First-principles data

Ca1 P1 Pt3 (P4mm) by PET-MAD-S 1.6 (machine-learned potential) -> E_form -1.0 eV/atom